| Crystal | Space group | Case | Method | Remark | Result |
|---|---|---|---|---|---|
| MgYCo4 | F-43m | - | DFT-PBEsol | - | formation energy -0.14 eV per atom |
| Ga6Al2NP7 | Cm | neutral Al vacancy (site 2 of 2), 48-atom cell | r²SCAN+D3(BJ) | - | largest single-site spin moment (m_max) 0.387 Bohr magnetons |
| V4Ni3 | P6/mmm | - | DFT-r2SCAN | - | mean density of states in a window of roughly ±0.4 eV centred on EF 1.030 states/eV per atom |
| InGa3Al2N6 | P31m | (10-10) surface plane, 14.5 Å film | DFT-HSE06 | - | calculated minimum vertical band gap 3.154 eV |
| Zn3CdSn4As6Sb2 | P1 | - | DFT-r2SCAN | - | volume per atom 27.6 Å³/atom |
| Au3In2Sn | - | (010)-oriented film, about 8 Å thick (on the ordered crystal's own axes), with Sb for the outermost In | DFT-PBEsol | - | workfunction 4.44 eV |
| MoCo2Ni | I4/mmm | - | DFT-r2SCAN | - | mean density of states in a window of roughly ±0.4 eV centred on EF 1.100 states/eV per atom |
| SnHf2MoS8 | C2/m | neutral S vacancy (next to 2 Hf and 1 Mo), 24-atom cell | DFT-PBEsol | - | mean density of states in a window of roughly ±0.4 eV centred on EF 0.345 states/eV per atom |
| Ta3W2Mo | Pm | - | MS0 | - | mean density of states in a window of roughly ±0.4 eV centred on EF 0.730 states/eV per atom |
| K4Pt2TeSe3 | Cm | - | PET-OMAD-S (machine-learned potential) | - | polycrystalline transverse sound velocity 1.561 km s⁻¹; Debye temperature from elastic wave velocities 171.2 K |
| ordered GaAs0.375Sb0.625 | Pm | neutral Ga vacancy defect (VGa) (site 5 of 8), 32-atom cell, from the pure elements | DFT-PBEsol | - | defect formation enthalpy ΔHf 1.72 eV |
| Cu5PdAu6In4 | Fmmm | - | PET-OMAD-S (machine-learned potential) | - | volume per atom 16.0 Å³/atom |
| Hf2IrAl3 | P63/mmc | - | DFT-PBEsol | - | formation energy -0.70 eV per atom |
| In2Ga4As5Sb | Pm | neutral In vacancy defect (VIn) (next to 4 As), 24-atom cell, from the pure elements | PET-OMat-S (machine-learned potential) | - | defect formation enthalpy ΔHf 2.65 eV |
| Hf5N4 | R-3m | - | DFT-r2SCAN | - | a-axis lattice constant 3.190 Å; cell length c 39.40 Å |
| LaUW2B8 | Amm2 | - | DFT-PBEsol | - | average distance d_avg from La to the 18 nearest atoms 2.879 Å |
| BaScAuS3 | Cmcm | (110) surface plane, 3.8 Å film | HISS | - | calculated E_gap 3.00 eV |
| MgMo2Si2 | P4/mbm | - | PET-OMAD-S (machine-learned potential) | - | volume per atom 14.4 Å³/atom |
| Ir2PdNi | R-3m | (11-20) surface plane, 6.7 Å film | DFT-PBEsol | - | mean density of states in a window of roughly ±0.2 eV centred on EF 1.836 states/eV per atom |
| Ti3Ta2Ge3 | P63/mcm | - | TM | - | mean density of states in a window of roughly ±0.4 eV centred on EF 0.710 states/eV per atom |
| trinickel nitride | P6322 | P replacing N (PN), 1 in 6 | DFT-PBEsol | - | mean density of states in a window of roughly ±0.4 eV centred on EF 0.670 states/eV per atom |
| HfTiSSe3 | C2/m | 2D slab, 1 layer | SOGGA | - | calculated E_gap 0.00 eV |
| TiBiAl2O6 | R3 | neutral O vacancy defect (VO) (site 2 of 2), 40-atom cell, from the pure elements | BEEF-vdW | doubtful: it includes the strain energy of another functional's geometry | defect formation enthalpy ΔHf 5.11 eV |
| ZrCo4Ge6 | I-42m | - | DFT-PBEsol | - | C33 275.0 GPa; C44 72.65 GPa; VRH Poisson's ratio 0.326; longitudinal wave speed cL in a polycrystal 5.469 km s⁻¹; polycrystalline transverse sound velocity 2.776 km s⁻¹; Debye temperature from elastic wave velocities 379.9 K |